Computed values

HSE06 with spin–orbit coupling predicts that Ba3Hf2S7 (I4/mmm) has an intrinsic Seebeck coefficient along the a axis at 900 K of -722 uV/K and an undoped c-axis Seebeck coefficient at 900 K of 1060 uV/K.
HSE06 with spin–orbit coupling predicts that AgGaSe4Zn2 (Pm) has an intrinsic S at room temperature along the principal axis with the smallest σ of -830 uV/K, an intrinsic S at T = 600 K along the principal axis with the smallest σ of -441 uV/K and an intrinsic S at T = 900 K along the principal axis with the smallest σ of -310 uV/K.